First-principles data

A neutral N vacancy (next to 5 Ti and 1 V) in Ti5VC3N3 (Pm) (24-atom cell, from the pure elements) was studied in PBEsol, where its formation energy equals 2.44 eV.

A neutral Cu-on-Ag antisite in Ag2CuSe4Sn (I-42m) (32-atom cell, from the pure elements) was studied in PET-OMat-S (machine-learned potential), where its formation energy equals -0.14 eV.

Within r²SCAN, a neutral native S interstitial in S6SeZn7 (Cm) (28-atom cell, from the pure elements) is found to have a formation energy of 2.27 eV.

A neutral Sb-on-Te antisite (site 1 of 3) in a sheet of Sb4SeTe5 (20-atom cell, from the pure elements) was studied in AM05 (remark: doubtful: it includes the strain energy of another functional's geometry), where its formation energy equals 0.91 eV.

Within PBEsol, a neutral Mn-on-Si antisite in Al3MnSi2Zr3 (P-62m) (27-atom cell, from the pure elements) is found to have a formation energy of 1.85 eV.

Within PET-OMat-S (machine-learned potential), the neutral Sb vacancy (site 1 of 2) in a sheet of Sb3Se4 (28-atom cell, Sb-rich) is found to have a formation energy of -0.70 eV.

Within PBEsol, a neutral native Mg interstitial in Au4Ba2Ge3Mg (P-4m2) (30-atom cell, from the pure elements) is found to have a formation energy of 1.07 eV.

Within r2SCAN+D3(BJ), a neutral Hf-on-Rh antisite (14-fold site) in HfRh3Ge2 (P63/mmc) (36-atom cell, from the pure elements) is found to have a formation energy of 0.71 eV.

The neutral Li vacancy (site 2 of 6) in B4CuLi6O10 (P1) (42-atom cell, from the pure elements) was studied in AM05 (remark: doubtful: it includes the strain energy of another functional's geometry), where its formation energy equals 2.56 eV.

A neutral Al vacancy (site 2 of 3) in PtNi5Al6 (P4/mmm) (48-atom cell, from the pure elements) was studied in r2SCAN+rVV10, where its formation energy equals 1.94 eV.

A neutral S-on-Se antisite in AcCsSSe (R3m) (28-atom cell, from the pure elements) was studied in PBEsol, where its formation energy equals -0.21 eV.

A neutral Ru-on-Al antisite (4-fold site) in Al4PtRu (R-3m) (24-atom cell, from the pure elements) was studied in mBEEF (remark: doubtful: it includes the strain energy of another functional's geometry), where its formation energy equals 2.15 eV.

A neutral Ti-on-Pt antisite (site 1 of 2) in Pt3Se8Ti (P-3m1) (36-atom cell, from the pure elements) was studied in r²SCAN (remark: doubtful: it includes the strain energy of another functional's geometry), where its formation energy equals -1.82 eV.

Within N12, a neutral Li interstitial in AsIn8P7 (Pmmm) (32-atom cell, from the pure elements) (remark: doubtful: it includes the strain energy of another functional's geometry) is found to have a formation energy of -0.86 eV.

Within SCAN+rVV10, a neutral As-on-Mn antisite in AsH2MnO5 (C2/c) (36-atom cell, from the pure elements) (remark: not the ground state; doubtful: it includes the strain energy of another functional's geometry) is found to have a formation energy of 3.64 eV.

Within MACE-MPA-0 (machine-learned potential), a neutral S-on-Pb antisite (site 1 of 7) in Pb7SSe2Te4 (P1) (28-atom cell, from the pure elements) is found to have a formation energy of 1.77 eV.

Within r2SCAN+rVV10, a neutral H interstitial in nickel monoboride (NiB) (C2/c) (32-atom cell, B-rich) is found to have a formation energy of 1.30 eV.

Within r2SCAN+SOC, a neutral Ag vacancy in Sc3Rh2Ag (P4/mmm) (24-atom cell, from the pure elements) (remark: doubtful) is found to have a formation energy of 1.19 eV.

A neutral native In interstitial in In2PdZr (P4/mmm) (32-atom cell, from the pure elements) was studied in r²SCAN, where its formation energy equals 4.52 eV.

Within rev-vdW-DF2, the neutral Au vacancy (9-fold site) in Au4Mg6Sr (P-6m2) (33-atom cell, from the pure elements) (remark: doubtful: it includes the strain energy of another functional's geometry) is found to have a formation energy of 2.19 eV.

A neutral O interstitial in IrGaO4 (I41md) (24-atom cell, from the pure elements) was studied in LDA (remark: doubtful: it includes the strain energy of another functional's geometry), where its formation energy equals 2.23 eV.

A neutral Sn-on-Ni antisite in AlNiSn (F-43m) (24-atom cell, from the pure elements) was studied in r²SCAN, where its formation energy equals 2.93 eV.

The neutral Hf vacancy (13-fold site) in Hf3Rh2Zr (P4/mmm) (24-atom cell, from the pure elements) was studied in r²SCAN, where its formation energy equals 2.55 eV.

Within r2SCAN+rVV10, a neutral Mn-on-Fe antisite in FeMnO6Sr2 (P4/mmm) (40-atom cell, from the pure elements) is found to have a formation energy of -1.49 eV.